First-principles data

r2SCAN meta-GGA run on glassy InGaZnO4, O atom (bonded to 1 In, 1 Ga and 1 Zn; to 1 In, 1 Ga and 2 Zn without the defect; 2.98 Å from the defect) at an O vacancy (charge +2; the missing O was bonded to 1 In, 1 Ga and 1 Zn; nearest metals In at 2.1 Å, Zn at 2.2 Å, Ga at 2.4 Å, Zn at 2.9 Å and Zn at 3.0 Å) (remark: not checked against measurements; a learned potential made the glass; without the cell's charged background, about 0.2 eV higher per unit of positive charge; with the core hole its sign may differ) finished: O 1s binding energy shift without final-state effects, relative to the O average in the defect-free film = 0.12 eV, initial-state O 1s core-level binding energy shift relative to the same atom in the defect-free structure = -0.24 eV